Computed values

With optB88-vdW//rev-vdW-DF2, we obtain for Ir(acac)(CO) adsorbed on Ir(100) (acac: acetylacetonate) (remark: the same calculation in rev-vdW-DF2 missed its lab check) a ΔE_form (ref. Ir(s), CH4(g), H2O(g), H2(g)) of 4.83 eV. Calculations on a platinum substitutional on zinc in ZnO (charge state -1, 1 unpaired electron, off-center Pt) with HSE06 yield a platinum–oxygen separation (2 closest O atoms neighbouring Pt or its initial position) of 2.03 Å, a Pt–O stretching force constant for the 2 nearest O atoms among the neighbors of Pt and of its initial site of 11.9 eV/Å², a Pt–O distance for the 3rd nearest O atom among the neighbors of Pt and of its initial site of 2.35 Å, a Pt–O bond-stretching force constant (3rd closest O atom among the neighbours of Pt and of its original site) of 2.0 eV/Å², a platinum–oxygen separation for the 4th closest O in the combined coordination environment of Pt and its unrelaxed site of 3.03 Å and a Pt–O stretching force constant for the 4th nearest O among the neighbors of Pt and of its initial site of 0.6 eV/Å².